r2SCAN+rVV10 gives ThTe3 (Cmcm) a current spin polarisation (positive for majority spin) of 0.0 %, an RMS Fermi velocity v_F,rms of 10.17 10⁵ m/s, a ħω_p (minimum over directions) of 0.38 eV, a resistivity–mean free path product of 21.9 10⁻¹⁶ Ω m², a ρλ along the best axis of 14.5 10⁻¹⁶ Ω m² and a maximum directional plasma frequency ω_p,max of 5.99 eV.
r2SCAN predicts that monoclinic TlCrGeS4 (P2/m) has an electron density-of-states effective mass of 0.51 m_0, an effective electron mass m_n* in the direction of lowest mass of 0.32 m_0, a m*_e along the heaviest axis of 0.77 m_0, a splitting between the lowest and next conduction bands at the conduction band minimum of 1.07 eV, a hole DOS mass of 1.15 m_0 and a lowest hole effective mass in any crystal direction of 0.41 m_0.
anisotropic Eliashberg theory in PBEsol gives beta-ThSi2 a superconducting transition temperature from anisotropic Eliashberg theory of 0.3 K. In the lab, ThSi2 (P6/mmm) shows a superconducting temperature of 2.4 K (β).
r2SCAN+rVV10 gives TlAgZnTe2 (I-4m2) a ΔH_f of -0.28 eV atom⁻¹.
r2SCAN predicts that LiTaS2 (R3m) has a mass per unit volume of 6.67 g cm⁻³, an E_hull (compound itself excluded from the hull) of 17 meV per atom and a cohesive energy of 5.29 eV atom⁻¹.
r2SCAN predicts that trigonal Ti4SnC3 (P3m1) has an average volume per atom of 12.5 Å^3/atom.
r2SCAN+rVV10 predicts that orthorhombic CsYHgTe3 (Cmcm) (gap: own, wavelength: 2000, thickness: 500) has a birefringence (λ = 2000 nm) of 0.311.
r2SCAN+rVV10 with independent particles and HSE06's gap, at 589 nm predicts that orthorhombic Mg2ZnBN3 (Pmmm) has a birefringence at 589 nm (if below the direct band gap) of 0.262 and a real part of the refractive index at 589 nm (provided the direct gap exceeds the photon energy) of 2.06.
r2SCAN predicts that delafossite AgFeO2 (R-3m) has a mass per unit volume of 6.57 g cm⁻³, an E_hull (compound itself excluded from the hull) of -6 meV per atom and a cohesive energy of 4.42 eV atom⁻¹. Experiment gives it a density of 6.39 g/cm³ (delafossite, single crystal, Berman balance in toluene).
r2SCAN+rVV10 gives tetragonal Li2SnSiS4 (I-42m) an average volume per atom of 19.6 Å^3/atom.
r2SCAN+rVV10 predicts that orthorhombic ZnSiTe3 (C2221) has a magnetization M of 0.00 μB per atom.
r2SCAN+D4 gives Sb3AsO2S4 (P1) a m_e* of 0.44 m_0.